Computed values

Task: estimate the HSE06 ΔSCF on r2SCAN geometries result for a Ga atom (with a share of the trapped electrons; neighbours O at 1.83, 2.02 and 2.05 Å; nearest metal Zn at 2.37 Å; 1.56 Å from the defect) at an O vacancy holding one H (charge -1; as H on metal; the missing O was bonded to 2 Ga and 1 Zn; nearest metals Ga at 1.6 Å, Zn at 1.7 Å, Ga at 1.9 Å, Ga at 2.9 Å and Zn at 3.4 Å) in amorphous In-Ga-Zn oxide (In:Ga:Zn = 1:3:2) (remark: not checked against measurements; a learned potential made the glass; it may ionize in a larger cell; metals trap two of the electrons, and in HSE06 such forms are almost never as stable as charge +1; without the cell's charged background, about 0.2 eV higher per unit of positive charge).
Answer: core-level Ga 2p binding-energy shift (relative to its element's mean in the defect-free film) -0.95 eV

Task: estimate the r2SCAN ΔSCF result for a Ga atom (with a share of the trapped electrons; neighbours O at 1.91, 1.92 and 1.94 Å; nearest metal Ga at 2.51 Å; 1.6 Å from the defect) at an O vacancy (charge 0; the missing O was bonded to 2 Ga and 1 Zn; nearest metals Ga at 1.5 Å, Ga at 1.6 Å, Zn at 3.3 Å, Ga at 3.3 Å and Ga at 3.5 Å) in amorphous gallium-zinc oxide (2:1 Ga:Zn) (remark: not checked against measurements; a learned potential made the glass).
Answer: core-level Ga 2p binding-energy shift (relative to its element's mean in the defect-free film) -0.34 eV

Task: estimate the LAK ΔSCF on r2SCAN geometries result for a Ga atom (with a share of the trapped electrons; neighbours O at 1.84, 1.90 and 1.94 Å; nearest metal Ga at 2.42 Å; 1.64 Å from the defect) at an O vacancy (charge 0; the missing O was bonded to 3 Ga; nearest metals Ga at 1.5 Å, Ga at 1.6 Å, Ga at 2.3 Å, In at 3.5 Å and Ga at 3.7 Å) in amorphous In-Ga oxide (In:Ga = 1:5) (remark: not checked against measurements; a learned potential made the glass).
Answer: core-level Ga 2p binding-energy shift (relative to its element's mean in the defect-free film) -0.34 eV

Task: estimate the r2SCAN ΔSCF result for S(O) in beta-gallium(III) oxide [#12] (charge +4, on the O site with 3 Ga at 1.84 to 1.94 Å, atom: Ga with 4 O at 1.86 to 2.06 Å and 1 S at 2.39 Å, 2.3 Å from the defect) (remark: such values missed their lab check, which had only other elements; metastable, as the same atoms form a lower defect).
Answer: core-level Ga 2p binding-energy shift (relative to the same site in the perfect crystal) 2.06 eV, core-level Ga 2p binding-energy shift (relative to the mean over Ga's sites in the perfect crystal) 2.01 eV, initial-state part of the Ga 2p shift (relative to the same site in the perfect crystal) 2.31 eV and final-state (screening) part of the Ga 2p shift (relative to the same site in the perfect crystal) -0.25 eV

Task: estimate the r2SCAN ΔSCF result for a Ga atom (with a share of the trapped electrons; neighbours O at 1.87, 1.89 and 1.95 Å; nearest metal Ga at 2.43 Å; 1.6 Å from the defect) at an O vacancy holding one H (charge -1; as H on metal; the missing O was bonded to 3 Ga and 1 Zn; nearest metals Ga at 1.6 Å, Ga at 1.7 Å, Ga at 2.3 Å, Zn at 2.6 Å and Ga at 3.4 Å) in amorphous gallium-zinc oxide (5:1 Ga:Zn) (remark: not checked against measurements; a learned potential made the glass; metals trap two of the electrons; without the cell's charged background, about 0.2 eV higher per unit of positive charge).
Answer: core-level Ga 2p binding-energy shift (relative to its element's mean in the defect-free film) -0.68 eV

Q: What does LAK ΔSCF on r2SCAN geometries give for a Ga atom (with a share of the trapped electrons; neighbours O at 1.82, 1.87 and 1.91 Å; nearest metal Ga at 2.54 Å; 1.75 Å from the defect) at an O vacancy (charge 0; the missing O was bonded to 2 Ga and 1 Zn; nearest metals Ga at 1.5 Å, Ga at 1.7 Å, Zn at 2.0 Å, Zn at 3.5 Å and Ga at 3.6 Å) in amorphous indium gallium zinc oxide with an atomic ratio of In:Ga:Zn = 1:1:2 (remark: not checked against measurements; a learned potential made the glass)?
A: The core-level Ga 2p binding-energy shift (relative to its element's mean in the defect-free film) is -0.44 eV.

Task: estimate the r2SCAN ΔSCF on HSE06 geometries result for a Ga atom (bonded to 3 N at 1.87 to 1.89 Å; 3.2 Å from the defect's centre; 1.1 Å into the GaN from the interface at the Ga face (0001) of GaN) at an O vacancy with added H (charge +1; 0.9 Å into the amorphous SiO2 from the interface at the Ga face (0001) of GaN) in a stack of GaN with SiO2 films on its polar faces (remark: atoms' shifts narrowly missed their lab check; one small model of the interface).
Answer: core-level Ga 2p binding-energy shift (relative to the mean line inside the GaN without the defect) 1.39 eV